At the r2SCAN level, BaC2O6Zn (space group R-3, no. 148) shows a density of 4.32 g/cm³, an energy above competing phases of 25 meV/atom and a cohesive energy of 5.56 eV/atom.

According to r2SCAN+rVV10, AuCs4 (space group Cmmm, no. 65) has a density of 2.98 g/cm³, an energy above competing phases of 19 meV/atom, a cohesive energy of 1.50 eV/atom and a states at Fermi level of 0.71 per eV per atom.

According to r2SCAN, Pt3Sc (space group Amm2, no. 38) (spin polarization neglected) has a density of 16.47 g/cm³, a cohesive energy of 6.29 eV/atom and a states at Fermi level of 0.732 per eV per atom.

At the r2SCAN level, AsMg32Nb15O72 (space group P3, no. 143) shows a density of 4.40 g/cm³, an energy above competing phases of 7 meV/atom and a cohesive energy of 5.94 eV/atom.

According to r2SCAN, CoNi2Sc4 (space group R-3m, no. 166) has a density of 4.86 g/cm³, an energy above competing phases of 55 meV/atom, a cohesive energy of 4.62 eV/atom and a states at Fermi level of 0.50 per eV per atom.

According to r2SCAN, Ca2Ge2Ru (space group C2/m, no. 12) has a density of 5.01 g/cm³, an energy above competing phases of 36 meV/atom, a cohesive energy of 4.27 eV/atom and a states at Fermi level of 0.54 per eV per atom.

At the r2SCAN level, CuP18Sb18Sc35 (space group P3m1, no. 156) shows a density of 4.61 g/cm³, an energy above competing phases of 46 meV/atom, a cohesive energy of 4.82 eV/atom and a states at Fermi level of 0.29 per eV per atom.

According to r2SCAN, GeNiZr (space group Pnma, no. 62) has a density of 7.93 g/cm³, an energy above competing phases of 33 meV/atom, a cohesive energy of 5.56 eV/atom and a states at Fermi level of 0.17 per eV per atom.